When the reaction MoOCl4* → MoCl4* + O* on Mo(321) precovered with 10.8 NH per nm² (1.11 nm² cell) is calculated with harmonic transition-state theory on RPBE//rev-vdW-DF2 (remark: the layer rearranges into a higher form than its reference, and a lower one may exist; only an estimate, as no saddle converged; may be too fast, as any rise to the separated fragments isn't counted), the log10 of the reaction probability per collision from the gas (300 °C, if the layer doesn't block it) is 0.0.